alpha-Al2O3 in R-3c, rhombohedral, Tc substituting for Al, charge +3, spin 1/2, about C1 symmetry, nucleus: Al with 6 O at 1.79 to 2.11 Å, 2.91 Å from the atom with the most spin / PBEsol on HSE06 geometries (remark: the isotropic part lacks core polarization) / isotropic ²⁷Al HFCC: 22.8 MHz / axial part b of the aluminum-27 hyperfine interaction (A∥ = A_iso + 2b): 1.90 MHz
wurtzite AlN, complex formed by Hf substituting for Al and a N vacancy defect, charge -1, spin 1/2, about C1 symmetry, nucleus: Al with 4 N at 1.87 to 1.90 Å, 3.32 Å from the atom with the most spin / DD-PBE0 on HSE06 geometries (remark: the isotropic part lacks core polarization) / isotropic ²⁷Al HFCC: 9.04 MHz / axial part b of the aluminum-27 hyperfine interaction (A∥ = A_iso + 2b): 0.67 MHz